Simulation summary

r2SCAN+rVV10 predicts that La2SiAs in No. 63 has an interband ε2 (0.5 eV) of 15, an interband ε2 (0.75 eV) of 13, an interband ε2 (1 eV) of 14, an interband ε2 (1.25 eV) of 16, an interband ε2 (1.5 eV) of 11 and an interband ε2 (2 eV) of 10.